{"formula": "HfMnIr2", "sg": "Pmmm", "xc": "GAM", "density of states within about 0.4 eV of the Fermi level [states/eV per atom]": 0.367, "largest spin moment on one atom [μB]": 3.824}